DFT results

## gas-phase reaction e + NbH3 → NbH2⁺ + H + 2e with rearrangement of the fragment ion
PBE0-D3(BJ)//ωB97X-D3(BJ) results
remark: not checked against measurements; a structure keeps a stray imaginary mode
reaction threshold energy from thermochemistry at 0 K: 9.69 eV

## bulk MgF2 (P42/mnm), etch reaction MgF2(s) + HCOOH(g) → MgF(HCOO)(g) + HF(g)
ωB97M-V//r²SCAN+rVV10 results
remark: only r2SCAN+rVV10 has a lab check's verdict
overall ΔE per removed atom: 3.75 eV

## t-phase HfO2 (P42/nmc) with 6.25% In (cation-site basis) and 1.56% compensating O vacancies (O-site basis), epitaxially strained to the (001) plane of the polar phase at 0% biaxial strain, in its own lowest-energy orientation, single Hf30In2O63 SQS
DFT (r2SCAN) results
remark: not checked against measurements; the tetragonal cell is distorted, and is tetragonal only on average
computed electronic band gap (counting any defect levels): 4.1 eV

## monoclinic hafnia (P21/c, #14), point defect Br(O), O site with 3 Hf ligands, mean bond length 2.08 Å, net spin moment 0 μB when the charge is +1 and 1 μB when it is 0
DFT (r2SCAN) results
remark: such energies were too low in their lab check
vertical photoionisation energy for electron release from charge state 0: 1.00 eV